DFT results

1. a-InGaZnO (In:Ga:Zn = 2:3:1), O atom (bonded to 2 In, 1 Ga and 1 Zn at 1.88 to 2.28 Å), pristine, quenched model 2: HSE06 on r2SCAN geometries (remark: such values missed their lab check; a learned potential made the glass) nuclear quadrupole coupling constant C_Q of ¹⁷O -3.07 MHz
2. a shorted capacitor of tetragonal (P4mm) PbTiO3 (001) between SrO-ended SrRuO3(001) electrodes, 25 cation planes thick, ending in TiO2, cubic perovskite SrRuO3 strained to fit the film, abrupt single-domain model, planes counted from the interface that the polarization points away from: r2SCAN+rVV10 (remark: not checked against measurements) layer-resolved density of states at E$_F$ for cation layer 1 0.011 per eV per cation, layer-resolved density of states at E$_F$ for cation layer 2 0.0027 per eV per cation, layer-resolved density of states at E$_F$ for cation layer 3 0.00031 per eV per cation, layer-resolved density of states at E$_F$ for cation layer 4 0.00011 per eV per cation, layer-resolved density of states at E$_F$ for cation layer 5 1.4e-05 per eV per cation, layer-resolved density of states at E$_F$ for cation layer 6 4e-06 per eV per cation
3. H atom in an interstitial position near the boundary between nitrided SiO$_2$ and 4H-SiC polar faces, depth 1.1 Å in a-SiO$_2$ from interface 1, Si-face 4H-SiC(0001)/nitrided SiO$_2$, binds to 1 C in charge state +2 and to 1 Si in charge state -1: TASK (remark: one site in one model; one charge is only metastable; includes a wider rearrangement of the stack; the same calculation in HSE06 missed its lab check) thermodynamic transition level ε(+2/+1) relative to the 4H-SiC valence band maximum -0.41 eV
4. anatase TiO$_2$:Bi,H (1 Bi replacing Ti, 1 interstitial H, 8-formula-unit cell), most stable configuration found, fully relaxed cell, P1 symmetry, ideal anatase axes with a ≤ b: DFT-PBEsol (remark: not checked against measurements) unit-cell dimension a 3.760 Å, b-axis lattice constant 3.769 Å, lattice constant c 10.327 Å, volume per formula unit 36.58 Å³, largest departure of a unit-cell angle from 90° 0.9 °
5. Ni_i (within the layer) in free-standing single-layer GaSe: rev-vdW-DF2 (remark: not checked against measurements) binding energy of the free neutral atom to the sheet (positive if bound) 4.04 eV
6. the gas-phase dissociation Nb(NtBu)H → Nb(NtBu) + H: r2SCAN-D4//ωB97X-D3(BJ) (remark: not checked against measurements) bond dissociation energy at 0 K 2.76 eV
7. Ca3Al2Si2 (space group Immm), r2SCAN structure, axes a < b < c: DFT-r2SCAN specific Sharvin conductance, (111) plane 0.254 ×10¹⁵ S/m²
8. pair of neutral Nb and Xe atoms in vacuum, Φ = V/V$_C$, with V$_C$ the bare-nucleus Coulomb repulsion, lowest electronic state found: scalar-relativistic r2SCAN (remark: not checked against measurements) screening function χ at an internuclear separation of 0.35 Å 0.0935, screening function χ at an internuclear separation of 0.4 Å 0.0735, screening function χ at an internuclear separation of 0.45 Å 0.0595, screening function χ at an internuclear separation of 0.5 Å 0.0492, screening function χ at an internuclear separation of 0.6 Å 0.0341, screening function χ at an internuclear separation of 0.7 Å 0.0232
9. gaseous GeMe3(dmp), dmp: 3-dimethylaminopropyl: PBE0-D3(BJ) minimum Ge-C distance from the central atom to a ligand 1.953 Å, longest Ge–C coordination distance at the Ge center 1.963 Å, central-atom-to-ligand Ge-N distance 3.880 Å, q$_{IAO}$ of the central Ge 1.00 e, net Bader charge on the Ge center 1.60 e
10. gas-phase electron-impact dissociative ionization AlH$_2$(NH$_2$) + e⁻ → NH$_2$⁺ + AlH$_2$ + 2e⁻: PBE0-D3(BJ)//ωB97X-D3(BJ) (remark: not checked against measurements) thermodynamic energy threshold E$_{thr}$ at 0 K 15.55 eV
11. wurtzite GaN (space group P63mc), P on N's site next to interstitial F, charge +3, atom: F with 3 Ga at 1.93 to 2.21 Å and 1 P at 2.44 Å, part of the defect: r2SCAN ΔSCF (remark: such values missed their lab check, which had only other elements) F 1s XPS chemical shift vs. F on the N site (q = +2) -0.57 eV, F 1s BE shift due to initial-state effects, relative to the F-on-N defect at q = +2 -0.69 eV, F 1s XPS shift due to final-state effects (referenced to fluorine substituting for nitrogen in the +2 charge state) 0.12 eV
12. [Ni(NH$_3$)$_3$(OH)(H$_2$O)$_2$]⁺(aq), octahedral structure, 2S + 1 = 3: B3LYP-D4/C-PCM with no outer waters harmonic wavenumber of the highest-frequency mode 3825 1/cm
13. polar orthorhombic (Pca21) HfO$_2$ with Ca on 3.12% of the cation sites and compensating vacancies on 1.56% of the O sites, lattice-matched to the polar phase's (111) plane under -2% biaxial strain, own minimum-energy orientation, cation disorder from a single Hf$_{31}$CaO$_{63}$ SQS: r2SCAN+rVV10 (remark: not checked against measurements) shortest pseudocubic lattice parameter 4.988 Å, middle pseudocubic lattice parameter 5.031 Å, largest pseudocubic lattice parameter 5.190 Å
14. Si$_{0.5}$Ge$_{0.5}$(100)-(2×1), with one Cl on each dimer atom, after replacing 3.3 Cl per nm² by F, 1.23 nm² supercell: r2SCAN+rVV10 (remark: one random arrangement of the alloy) avg. Bader partial charge, added F on 1 Si -0.87 e, mean F-Si bond length for added fluorine bonded to 1 Si 1.594 Å
15. amorphous Al$_2$O$_3$ surface with an OH density of 7.2 nm⁻², reaction Mo(cht)(CO)3 → Mo(cht)(CO)2* + CO (Mo(cht)(CO)3 = tricarbonyl(cycloheptatriene)molybdenum), cell footprint 1.11 nm², gas pressure set to 10 Pa: transition-state theory on r2SCAN+rVV10 (remark: this method missed its lab check on sticking probabilities; one patch of a glass that a learned potential made; the slab has a lower form) log10(r$_{net}$ / s⁻¹) per site at 150 °C, competing reactions neglected -5.4, log10(r$_{net}$ / s⁻¹) per site at 250 °C, competing reactions neglected -4.8, log10(r$_{net}$ / s⁻¹) per site at 350 °C, competing reactions neglected -4.3, log10(r$_{net}$ / s⁻¹) per site at 450 °C, competing reactions neglected -4.0
16. C segregant at the coincidence interface between Ir(111) and β-Si$_3$N$_4$(0001), A = 1.60 nm² per solute, coincidence lattice of 25:3 surface meshes, azimuthal rotation 30°, Si$_3$N$_4$ strained by 3.2% and 3.2%: RPBE (remark: the same calculation in r2SCAN missed its lab check; an idealized interface, with no sites tried inside the Si3N4) change in ideal work of separation per segregant atom, Rice-Wang thermodynamic model, segregant on the Ir fracture surface (negative if embrittling) 0.35 eV
17. gas-phase dissociation MoCl2(PMe3) → MoCl2 + PMe3: PBE0-D3(BJ)//ωB97X-D3(BJ) (remark: not checked against measurements) bond dissociation energy at 0 K 1.90 eV
18. splitting of CH$_3$NH$_2$* into co-products CH$_3$* and NH$_2$* on the (321) face of molybdenum: optB88-vdW//rev-vdW-DF2 (remark: the same calculation in rev-vdW-DF2 missed its lab check) E$_{TS}$ − E$_{IS}$, with the adsorbed reactant as initial state 1.18 eV, transition-state energy referenced to the vapor-phase reactant -0.21 eV
19. zinc-blende carborundum, S$_{\mathrm{C}}$ center, charge state +2, free-carrier scattering neglected, defect concentration 1 × 10²⁰ cm⁻³: PBEsol (partly with r2SCAN force constants) + T-matrix and Boltzmann transport (remark: the same calculation in r2SCAN missed its lab check on dopants that give free carriers; the defect's scattering is probably a little low; may not be converged in the phonon mesh) k$_L$ (T = 300 K, boundary scattering length 20 nm) 30.5 W/(m K), k$_L$ (T = 300 K, boundary scattering length 100 nm) 71.7 W/(m K), k$_L$ (T = 300 K, boundary scattering length 1000 nm) 147 W/(m K)
20. carbon-depositing step CC(C)O* → CCO* + C* on the (10$\bar{1}$5) face of ruthenium: optB88-vdW//rev-vdW-DF2 (remark: not checked against measurements) reaction energy relative to isolated adsorbed species, without coadsorbate interactions -0.60 eV
21. amorphous InGaZnO4 of low density (5.53 g/cm³), Zn atom (with a share of the trapped electrons; neighbours O at 1.97 and 2.07 Å; H at 1.93 Å; nearest metal In at 2.64 Å; 1.93 Å from the defect) at an O vacancy holding one H (charge -1; as H on metal; the missing O was bonded to 1 Ga and 2 Zn; nearest metals Ga at 1.8 Å, Zn at 2.1 Å, Zn at 2.6 Å, In at 2.9 Å and Ga at 3.1 Å): r2SCAN ΔSCF (remark: not checked against measurements; a learned potential made the glass; the structure isn't a minimum in HSE06; it may ionize in a larger cell; metals trap two of the electrons, and in HSE06 such forms are almost never as stable as charge +1; includes a lasting rearrangement of the glass; without the cell's charged background, about 0.2 eV higher per unit of positive charge) Zn 2p core-level shift (CLS) from the mean Zn binding energy in the pristine film 0.16 eV
22. gaseous Co(acnac)2, acnac: 4-methylamino-3-penten-2-onato: r2SCAN-D4//PBE0-D3(BJ) (remark: a ground state's spin is unsure) energy of the doublet relative to the quartet 12.7 kJ/mol
23. beta-trisilicon tetranitride, P$_{\mathrm{N}}$ center, charge +1, spin 1/2, on the N site with 3 Si at a mean 1.73 Å, about C3h symmetry, nucleus: N with 3 Si at 1.76 Å, 2.78 Å from the atom with the most spin, mean of 2 alike: r2SCAN on HSE06 geometries (remark: this charge is never the stable one) ¹⁴N nuclear quadrupole coupling constant -1.65 MHz, spin density integrated over the atom's Voronoi cell 0.119 electrons
24. β-Ga2O3 (C2/m) with W on 4.17% of the Ga sites (1.6×10²¹ cm⁻³), periodic array of neutral dopants, site beside 6 O, at the undoped r2SCAN lattice, site symmetry m, no spin-orbit coupling: DFT-r2SCAN (remark: not checked against measurements; dopant states pin the Fermi level, so the carrier count is an estimate) percentage contribution of tungsten to the conduction band minimum (CBM) 8.5 %, CBM exchange splitting ΔE$_{ex}$ (minority − majority) 0.005 eV